- MnCr3(PO4)6 (space group P1): r²SCAN+U average Bader volume of Mn 6.5 Å³, average Bader volume of Cr 6.4 Å³, average Bader volume of P 2.8 Å³, average Bader volume of O 14.9 Å³
- Na3TlF6 (space group R-3): r2SCAN density of states effective mass for electrons 0.83 m_0, CB effective density of states at 300 K 1.9e+19 cm^-3, energy offset of the second conduction band from the first 4.96 eV, effective mass of holes 14 m_0, density of states effective mass of holes 23 m_0, effective density of states in the valence band at 300 K 2.8e+21 cm^-3